Computed values

| crystal | space group | system | method | remark | transverse sound velocity v_t of the polycrystalline aggregate [km s⁻¹] | Debye temperature derived from elastic moduli [K] | observed |
|---|---|---|---|---|---|---|---|
| LiNbS₂ | P3̄m1, trigonal | - | SevenNet-0 (machine-learned potential) | - | 2.650 | 350.6 | - |
| LaHf₂Zr | Pmm2, orthorhombic | - | PBE | - | 1.680 | 189.1 | - |
| Ba₂FeNbO₆ (barium iron niobate) | P4/mmm, tetragonal | - | PBEsol | - | 3.707 | 518.1 | - |
| wurtzite aluminum phosphide | - | - | GFN1-xTB (tight binding) | - | 4.075 | 485.5 | AlP (F-43m): Debye temperature 687 K (300 K) |
| Ba₂AlNbO₆ (barium aluminum niobate) | Fm3̄m, cubic | - | RPBE | - | 3.860 | 538.1 | - |
| ordered InP₀.₃₇₅As₀.₆₂₅ | Pm, monoclinic | Pm order with 46% unlike pairs | SevenNet-0 (machine-learned potential) | - | 1.989 | 217.6 | - |
| Ge3C | P3m1 | - | PBEsol | - | 2.935 | 378.9 | - |
| Fe₃GaC | Pm3̄m, cubic | - | PBEsol | - | 3.643 | 555.8 | - |
| ordered Hf₀.₅Zr₀.₅N | P3m1, trigonal | - | PET-OMAD-S (machine-learned potential) | - | 3.724 | 544.1 | - |
| ordered Ta₀.₅Nb₀.₅W | C2/m, monoclinic | C2/m order with 67% unlike pairs | PET-OMAD-S (machine-learned potential) | - | 2.072 | 272.4 | - |
| ordered Si₀.₅Sn₀.₅ | P6₃mc, hexagonal | - | PBEsol | - | 2.872 | 316.6 | - |
| Al₇P₆As | R3m, rhombohedral | - | LDA | - | 4.294 | 521.0 | - |
| ordered In₀.₅Al₁.₅O₃ | R3̄, rhombohedral | R-3 order with 50% unlike pairs | MACE-MPA-0 (machine-learned potential) | - | 4.535 | 703.9 | - |
| Ge (germanium) | Cmcm, orthorhombic | - | PBE | - | 2.699 | 299.8 | Ge (cubic, Fd-3m): transverse speed of sound 3.207 km/s (0 K); Ge (diamond type, Fd-3m): Debye temperature 360 K |
| ordered Si₀.₅Ge₀.₅ | Pmma, orthorhombic | - | r²SCAN | - | 4.015 | 475.6 | - |
| R8 Si | R-3 | - | MACE-MPA-0 (machine-learned potential) | doubtful: this method may have relaxed the cell to another structure than the given one | 4.441 | 552.9 | Si (Fd-3m): transverse speed of sound 5.35 km/s (298 K, isotropic average from elastic moduli); Si (phase not stated): Debye temperature 658 K (1 to 100 K, calorimetric) |
| ordered Na₀.₂₅Rb₀.₇₅H | C2, monoclinic | - | PET-MAD-S 1.6 (machine-learned potential) | - | 1.965 | 226.4 | - |
| 2H-silicon carbide | - | - | non-SCC DFTB (tight binding) | - | 7.699 | 1146 | SiC (3C, F-43m): Debye temperature 1200 K (quoted as acoustic-phonon Debye temperature, approximate); SiC (phase not stated): transverse speed of sound 7.6 km/s (ceramic, 1.8% porosity) |
| SnSiO4 | Pnc2 | - | PBEsol | - | 3.887 | 605.4 | - |
| GaBPAs | R3m | - | PBEsol | - | 4.027 | 514.4 | - |
| CsSnI₂Br | Imma, orthorhombic | Imma order | SevenNet-0+D3(BJ) (machine-learned potential) | - | 1.350 | 127.1 | - |
| MgMnS₂ | P4̄m2, tetragonal | - | PBE | - | 2.619 | 313.1 | - |
| Ga₃PAs₂ | Imm2, orthorhombic | - | LDA | - | 3.107 | 370.6 | - |
| SnSi5C6 | P3m1 | - | PBE | - | 6.218 | 905.9 | - |
| CuPt-ordered Ga₀.₅Al₀.₅As | R3m, rhombohedral | - | PBE | - | 3.048 | 350.8 | - |
| FePI | Pmn2₁, orthorhombic | - | r²SCAN | - | 3.167 | 395.5 | - |
| SnGe | F-43m | - | PBEsol | - | 2.337 | 252.9 | - |
| CdHgZnTe3 | Cc | - | PET-OMat-S (machine-learned potential) | - | 1.591 | 163.4 | - |
| AgAuS | Cmcm, orthorhombic | - | PBEsol | - | 1.186 | 146.5 | - |
| Cd₂BiAsS₆ | P3̄1c, trigonal | - | PET-MAD-S 1.6 (machine-learned potential) | - | 1.863 | 212.6 | - |
| ordered Cd₀.₅Zn₀.₅Te | I4̄2d, tetragonal | - | PBEsol | - | 1.793 | 191.1 | - |
| ordered HgS₀.₅Se₀.₅ | Cc, monoclinic | - | Stillinger-Weber (force field) | - | 1.631 | 182.7 | - |